DFT results

r2SCAN+D3(BJ) predicts that a lutetium-on-tin substitution (Lu_Sn) in CdI2-type tin diselenide (site fraction 1/9) has a unit cell dimension a of 3.861 Å, a unit-cell parameter c of 6.056 Å, a mean dopant-site bond length (CN = 6) of 2.785 Å and a per-atom volume change ΔV/V0 of -0.889 %.
DFT-r2SCAN predicts that a copper-on-nickel substitution (Cu_Ni) (6-fold site) in BaCaNi4Ge2 (space group #187) (site fraction 1/16) has a unit cell dimension a of 4.098 Å, a unit-cell parameter c of 10.47 Å, a mean dopant-site bond length (CN = 6) of 2.457 Å and a per-atom volume change ΔV/V0 of 0.411 %.
DFT-r2SCAN predicts that MnFe5Co2 (space group #139) has a unit cell dimension a of 5.760 Å and a unit-cell parameter c of 5.648 Å.
DFT-r2SCAN predicts that a bismuth-on-gold substitution (Bi_Au) in L12-ordered Au3Cu (site fraction 1/24) has a unit cell dimension a of 4.041 Å, a mean dopant-site bond length (CN = 12) of 2.947 Å and a per-atom volume change ΔV/V0 of 2.146 %.